Simulation summary

InGaI3 (20-1) in P21/c by r2SCAN+rVV10 => E_surf 0.2 J m-2
TaW2Co2NiB3 (001) in P21/c, non-spin-polarized by LDA => E_surf 4.1 J m-2
TaNiB2 (151) in Cmcm, non-spin-polarized by PBEsol => E_surf 3.1 J m-2
TiTa3S6 (001) in Pmma by r2SCAN+rVV10 => E_surf 1.4 J m-2